Simulation summary

Within MACE-MPA-0 (machine-learned potential), HfNbRu2O8 (C2/m) is found to have a G_Hill of 65.32 GPa and a Young's modulus (Voigt–Reuss–Hill average) of 176.7 GPa. Within SevenNet-0 (machine-learned potential), HfNiSi (F-43m) is found to have a G_Hill of 45.04 GPa, a Young's modulus (Voigt–Reuss–Hill average) of 123.0 GPa, a second-order elastic constant C11 of 226.8 GPa, a second-order elastic constant C12 of 114.9 GPa, a second-order elastic constant C44 of 38.94 GPa and a Poisson's ratio ν_H in the Hill approximation of 0.365. wurtzite Si0.5Ge0.5 was studied in PET-MAD-S 1.6 (machine-learned potential), where its G_Hill equals 49.00 GPa, its Young's modulus (Voigt–Reuss–Hill average) equals 122.1 GPa and its relative energy vs. the P3m1 polymorph equals 10.81 meV/atom. Within PET-OMat-S (machine-learned potential), Mn6AlSn (P-6m2) (remark: not the ground state) is found to have a G_Hill of 55.64 GPa, a Young's modulus (Voigt–Reuss–Hill average) of 139.0 GPa, a second-order elastic constant C11 of 167.1 GPa, a second-order elastic constant C12 of 61.34 GPa, a second-order elastic constant C13 of 45.98 GPa and a second-order elastic constant C33 of 190.2 GPa. Ge2SSe (P4/mmm) was studied in r2SCAN, where its G_Hill equals 51.23 GPa, its Young's modulus (Voigt–Reuss–Hill average) equals 121.6 GPa, its second-order elastic constant C11 equals 129.5 GPa, its second-order elastic constant C12 equals 56.82 GPa, its second-order elastic constant C13 equals 7.90 GPa and its second-order elastic constant C33 equals 178.9 GPa. Zr3Ge3N8 (R3) was studied in MACE-MPA-0 (machine-learned potential), where its G_Hill equals 45.86 GPa, its Young's modulus (Voigt–Reuss–Hill average) equals 121.1 GPa, its second-order elastic constant C11 equals 172.7 GPa, its second-order elastic constant C12 equals 69.48 GPa, its second-order elastic constant C13 equals 79.10 GPa and its second-order elastic constant C33 equals 221.6 GPa. Ba3HfZr2O9 (P4/mmm) was studied in SevenNet-l3i5 (machine-learned potential), where its G_Hill equals 91.50 GPa and its Young's modulus (Voigt–Reuss–Hill average) equals 228.5 GPa. Within r²SCAN+rVV10, WMoS2Te2 (P-6m2) (remark: doubtful) is found to have a G_Hill of 26.11 GPa, a Young's modulus (Voigt–Reuss–Hill average) of 66.11 GPa, a second-order elastic constant C11 of 130.8 GPa, a second-order elastic constant C12 of 65.72 GPa, a second-order elastic constant C13 of 14.23 GPa and a second-order elastic constant C33 of 48.90 GPa.